Calculated properties

r²SCAN predicts that a neutral Ag antisite on the Si site (AgSi) in La2AgSi2 [P4/mbm] (30-atom cell) has a density of states within about 0.4 eV of the Fermi level of 0.575 states/eV per atom.